Calculated properties

Crystal	Space group	System	Method	Remark	Result	measured
Ru2Co2GeSi	P4mm	-	r2SCAN	-	density of electronic states g(E) within roughly 0.2 eV on either side of the Fermi level 0.745 states/eV per atom; spin polarization near the Fermi level -11.14 %; maximum atom-resolved spin moment 1.841 μB	-
BiDyBa2O6	Fm-3m	at 2 GPa	PBEsol	doubtful: the average over energy may be far from the value at the Fermi level itself, and can even change the other way	density of electronic states g(E) within roughly 0.2 eV on either side of the Fermi level 0.345 states/eV per atom	-
L12 FePt3	Pm-3m	at 10 GPa	MVS	not the ground state	density of electronic states g(E) within roughly 0.2 eV on either side of the Fermi level 0.611 states/eV per atom; average Fermi velocity 4.487 10⁵ m/s; spin polarization near the Fermi level -55.48 %; maximum atom-resolved spin moment 3.468 μB	FePt3 (Cu3Au type, Pm-3m) at ambient pressure: ordered moment = 3.3 μB (for Fe, atomically ordered, neutron diffraction)
Ni3Sb	P63/mmc	-	LDA+SOC	-	density of electronic states g(E) within roughly 0.2 eV on either side of the Fermi level 0.777 states/eV per atom	-
AuAlNb6	Pm-3	-	PBEsol	-	density of electronic states g(E) within roughly 0.2 eV on either side of the Fermi level 1.624 states/eV per atom	-
FeRuPt4Ni4	P4mm	-0.75% biaxial strain in the (110) plane	PBEsol	-	density of electronic states g(E) within roughly 0.2 eV on either side of the Fermi level 1.383 states/eV per atom; spin polarization near the Fermi level -36.82 %; maximum atom-resolved spin moment 2.791 μB; ΔE vs. the undeformed cell 1.594 meV per atom; mean in-plane stress (negative in compression) -2.641 GPa	-
W5HfTa4	P4/mmm	-	r²SCAN+rVV10	-	density of electronic states g(E) within roughly 0.2 eV on either side of the Fermi level 0.868 states/eV per atom	-
GaCu8	I4/mmm	-	r²SCAN+rVV10	-	density of electronic states g(E) within roughly 0.2 eV on either side of the Fermi level 0.312 states/eV per atom	-
GaCu2Ni3	Cmmm	+2% uniaxial strain along [001]	LDA	-	density of electronic states g(E) within roughly 0.2 eV on either side of the Fermi level 0.592 states/eV per atom	-
PdFe3Mn	I4mm	-	LDA (VWN)	-	density of electronic states g(E) within roughly 0.2 eV on either side of the Fermi level 1.350 states/eV per atom; spin polarization near the Fermi level -10.09 %; maximum atom-resolved spin moment 2.961 μB	-
NiAgS2	P6_3/mmc	+2.25% biaxial strain in the (0001) plane, other dimensions held	r2SCAN	-	density of electronic states g(E) within roughly 0.2 eV on either side of the Fermi level 0.710 states/eV per atom; ΔE vs. the undeformed cell 8.672 meV per atom; mean in-plane stress (negative in compression) 3.529 GPa	-
AlY4S3	I4/mmm	on the lattice of Y4InS3	WC	-	density of electronic states g(E) within roughly 0.2 eV on either side of the Fermi level 0.289 states/eV per atom	-
PtIrGe2Si2	R-3m	+2.4% biaxial strain in the (0001) plane	BLYP	-	density of electronic states g(E) within roughly 0.2 eV on either side of the Fermi level 0.254 states/eV per atom	-
CrCo3	Pmmm	-	r2SCAN	-	density of electronic states g(E) within roughly 0.2 eV on either side of the Fermi level 0.819 states/eV per atom; average Fermi velocity 2.992 10⁵ m/s; spin polarization near the Fermi level -8.35 %; maximum atom-resolved spin moment 1.770 μB	-
RhPt2Cu4Ni	I4/mmm	-	r²SCAN+SOC	-	density of electronic states g(E) within roughly 0.2 eV on either side of the Fermi level 1.232 states/eV per atom	-
AgTiHf	P4/mmm	-	HSE06	-	density of electronic states g(E) within roughly 0.2 eV on either side of the Fermi level 0.302 states/eV per atom	-